First-principles data

Crystal & Symmetry & Case & Theory & Crystallographic density D_x [g cm⁻³] & Mean nearest-neighbour (NN) spacing [Å] & Average Sc-site bond length (4 nearest neighbors) [Å] \\
\hline
CuScO2 & Fm-3m & at 8 GPa & r²SCAN+D3(BJ) & 6.414 & 2.277 & 2.277 \\